We ran DFT (PBEsol) on Li3ClI2 (space group Imm2) and found that its ⟨ε∞⟩ is 3.138 and its orientationally averaged refractive index in the long-wavelength limit is 1.771.
When cubic CsTaO3 is calculated with r2SCAN+D3(BJ)-ATM, the ⟨ε∞⟩ is 5.688, the orientationally averaged refractive index in the long-wavelength limit is 2.385 and the birefringence (ne − no) is 0.000.
When SiO2 (space group #5) (+1.5% strain along [100], no Poisson relaxation) is calculated with EV93, the ⟨ε∞⟩ is 2.003 and the orientationally averaged refractive index in the long-wavelength limit is 1.415. When unstrained SiO2 (phase not stated) is measured, the electronic permittivity is 2.3 (square of refractive index). When unstrained SiO2 (quartz, P3121) is measured, the refractive index is 1.54 (rounded).
When BeZn3S4 (space group I-42m) is calculated with DFT (PBEsol), the ⟨ε∞⟩ is 5.928, the orientationally averaged refractive index in the long-wavelength limit is 2.435 and the birefringence (ne − no) is -0.009.
When AgCd2InSe2S2 (space group #42) is calculated with r2SCAN+D3(BJ) (remark: doubtful), the ⟨ε∞⟩ is 6.603 and the orientationally averaged refractive index in the long-wavelength limit is 2.570.
We ran r2SCAN+D3(BJ)-ATM on K2LiInCl6 (space group #164) and found that its ⟨ε∞⟩ is 2.692, its orientationally averaged refractive index in the long-wavelength limit is 1.641 and its birefringence (ne − no) is 0.002.
We ran r2SCAN meta-GGA on PbB2ZrS3O3 (space group #1) and found that its ⟨ε∞⟩ is 5.535 and its orientationally averaged refractive index in the long-wavelength limit is 2.353.
When Cu2TaNbO6 (space group #12) is calculated with DFT (PBEsol), the ⟨ε∞⟩ is 5.966 and the orientationally averaged refractive index in the long-wavelength limit is 2.442.